Computed values

We ran PBEsol+SOC on Ca$_2$La$_4$Mn$_2$ON [No. 139] and found that its DOS near E$_F$ (about ±0.2 eV) is 1.104 states/eV per atom, its maximum site-projected spin moment is 3.944 Bohr magnetons and its largest orbital moment magnitude on any atom is 0.011 Bohr magnetons. When RbH2PO3S [Cm] is calculated with DFT (PBEsol), the mean atomic volume is 15.1 Å³ per atom.